Formula, Case, Functional, Remark, Result
elementary step COOH* + * → CO2* + H* on Rh(211), -, rev-vdW-DF2, this method missed its lab check, "forward barrier Ea,fwd, referenced to the adsorbed reactant 0.86 eV"
reaction Ru(EtCp)(dmpd)* → Ru(cyclo[C(CHCH3)CHCHCHCH])(dmpd)* + H* on Ru(10-11), "dmpd: 2,4-dimethylpentadienyl", rev-vdW-DF2, this method missed its lab check, "forward barrier Ea,fwd, referenced to the adsorbed reactant 0.34 eV; saddle-point energy with respect to the gaseous reactant -1.46 eV"
MoN(CO)2(a) → MoN(CO)(a) + CO(a) on the molybdenum (110) surface, -, optB88-vdW//rev-vdW-DF2, the same calculation in rev-vdW-DF2 missed its lab check, "forward barrier Ea,fwd, referenced to the adsorbed reactant 0.31 eV"
the reaction CCHCH(C)O* → CCHCHC* + O* on Ir(211), -, optB88-vdW//rev-vdW-DF2, the same calculation in rev-vdW-DF2 missed its lab check, "forward barrier Ea,fwd, referenced to the adsorbed reactant 0.40 eV"